{"compound": "hexagonal InAuPr", "space_group": "P-62m, no. 189", "method": "r²SCAN", "bulk modulus [GPa]": 83}
{"compound": "cubic Cu3Ni", "space_group": "Pm-3m, no. 221", "method": "r²SCAN", "bulk modulus [GPa]": 179}
{"compound": "CaAsP2", "space_group": "P-1", "method": "r²SCAN", "bulk modulus [GPa]": 52}
{"compound": "monoclinic AuCu18Sr17P18", "space_group": "C2, no. 5", "method": "r²SCAN", "bulk modulus [GPa]": 70}
{"compound": "triclinic PdNb8Ti7C16", "space_group": "P-1, no. 2", "method": "r²SCAN", "bulk modulus [GPa]": 278}
{"compound": "monoclinic FeNiLaCaO6", "space_group": "Pc, no. 7", "method": "r²SCAN", "bulk modulus [GPa]": 176}
{"compound": "trigonal La4P2I3", "space_group": "P-3m1, no. 164", "method": "r2SCAN+rVV10", "bulk modulus [GPa]": 34}
{"compound": "orthorhombic InHgPSe", "space_group": "Pmn21, no. 31", "method": "r2SCAN+rVV10", "bulk modulus [GPa]": 57}